Computed values

Crystal & Symmetry & System & Functional & Remark & Electron affinity [eV] & experiment \\
\hline
(010)-oriented double perovskite LiLa2NbO6 surface & - & 8.6 Å thin film & r²SCAN & - & 1.98 & - \\
(100)-oriented Hg3ZnTe4 surface & No. 121 & 6.4 Å thin film & r²SCAN & doubtful: the cells may differ in a second way, such as a distortion that only some of them made, so their differences needn't come from the stated change & 4.20 & - \\
RhGaSe3 & - & 2D form & LDA & - & 5.00 & - \\
(10-10)-oriented wurtzite manganese selenide surface & - & 7.2 Å thin film & r²SCAN & not the ground state & 4.00 & - \\
barium magnesium fluoride & - & (010) thin film, thickness ≈ 7 Å & OFR2 & - & 1.24 & - \\
barium hexafluoronickelate(IV) & No. 166 & (11-20) surface, 11.0 Å thin film & r²SCAN & - & 7.11 & - \\
(100)-oriented MgCd4S3Te2 surface & No. 119 & 4.3 Å thin film & HSE06 & - & 3.52 & - \\
(010)-oriented Cu2TeSe3 surface & No. 9 & 17.1 Å thin film & HSE12 & - & 4.34 & - \\
(010)-oriented KTO surface & No. 15 & 10.6 Å thin film & vdW-DF & - & 2.49 & - \\
(11-20)-oriented TlCdSbCl6 surface & No. 149 & 3.4 Å thin film & HSE06 & - & 3.97 & - \\
(001)-oriented Hg3ZrSe2Br6 surface & No. 14 & 20.3 Å thin film & r²SCAN & - & 4.53 & - \\
MgSbSe2Br & - & (110) thin film, ~11 Å thick, indexed on the ordered crystal's axes, outermost Br replaced by I & HISS+SOC & - & 4.02 & - \\
Hf4Se5Te3 & Pm & sheet, 2 layers & N12-SX & doubtful: this k-mesh is coarse for a metal & 4.71 & - \\
ZnAlPS & - & (11-20) thin film, ~13 Å thick, indexed on the ordered crystal's axes, outermost P replaced by Sb & sX-LDA & - & 4.13 & - \\
strontium dithionate & No. 146 & 2D form, 1-layer-thick film & rVV10 & - & 2.80 & - \\
(001)-oriented barium stannate surface & No. 15 & 11.0 Å thin film & HSE06 & - & 2.15 & BaSnO3 (Pm-3m): electron affinity 3.91 eV \\
(11-20)-oriented InGaO2 surface & No. 166 & 4.5 Å thin film & PBEsol & - & 4.31 & - \\
(001)-oriented Ba5Sb4 surface & No. 64 & 4.5 Å thin film & r²SCAN & - & 1.81 & - \\
(11-20)-oriented B4 magnesium sulfide surface & - & 6.0 Å thin film & HSEsol & - & 2.65 & - \\
Ba2AuP & Fm-3m & (110) surface, 13.8 Å film & MS1 & - & 2.25 & - \\
AlHfNbO6 & P42nm & (100) surface, 4.7 Å film & r²SCAN & - & 4.14 & - \\
RbVBr3 & - & (10-10) thin film, approx. thickness 13 Å, Na instead of the outermost Rb & HSE06 & - & 2.14 & - \\
(11-20)-oriented NaScS2 surface & No. 166 & 7.4 Å thin film & HISS & - & 2.53 & - \\
Sb2AsS2 & No. 12 & 2D form, 1-layer-thick film & r2SCAN+D3(BJ) & - & 3.43 & - \\